Simulation summary

| Formula | Case | Method | Remark | Result |
|---|---|---|---|---|
| Si(111), with one H on each top Si atom | etch step (*Si)GeCl3 + HCl(g) → *SiH + GeCl4(g) (HCl breaking the last Ge-Si back bond), 1.15 nm² cell | r2SCAN+rVV10 | not checked against measurements | reactant adsorption energy (negative if bound) -0.23 eV; overall reaction energy (isolated reactants to isolated products) 0.18 eV; ΔE (separated reactants → adsorbed products) -0.10 eV; desorption energy E$_{des}$ of the volatile product 0.29 eV |
| near-interface V_O, monoclinic HfO$_{2}$(001) on amorphous SiO$_{2}$ | 1.5 Å into the monoclinic HfO2 from interface 1, total charge 0, reaction: the O vacancy + H2 → 2 H on its cations | RPBE | one path at one site in one model; the H2 is bound to the site; the start was held apart, and is no minimum; a doubtful saddle; no saddle lies above both ends; not checked against measurements | energy barrier from the initial state to the transition state 0.00 eV |
| transition state 2 of the aqueous-phase VO(OH)$_{2}$-OVO(OH)$_{2}$ + H$_{3}$PO$_{4}$ reaction (V–O scission, cluster model of V$_{2}$O$_{5}$) | 3 further explicit waters, etchant at 1 mol/L, a path on which the metal first binds the new group; at this point: H transfer | ωB97M-V/SMD//B3LYP-D4 | - | V-O Wiberg bond order (bond to the leaving group) 0.41; intrinsic atomic orbital (IAO) charge on the V center 1.41 e; leaving-oxygen IAO charge -0.77 e |
| freestanding (001)-oriented ZrO$_{2}$ thin film 6 cation layers thick, cut from the ferroelectric orthorhombic Pca2_1 phase | c-axis polarization, per 27 Å² cell: 1 extra F⁻ on the positive side, 1 F in place of O on the negative side | r2SCAN+rVV10 | not checked against measurements | average bond length of 2-fold coordinated F at the negative polar surface 2.15 Å; average net Bader charge of F with 2 cation neighbors at the P− surface -0.77 e; average bond length of 2-fold coordinated O at the negative polar surface 1.99 Å; average net Bader charge of O with 2 cation neighbors at the P− surface -1.20 e; average bond length of 3-fold coordinated O at the negative polar surface 2.18 Å; average net Bader charge of O with 3 cation neighbors at the P− surface -1.35 e |